Computed values

[LDA] LiAgCuTaTe₄ (space group P222): energy of mixing from Ag2CuTaTe4 and Li2CuTaTe4 in the P-42m structure = -2.739 meV/atom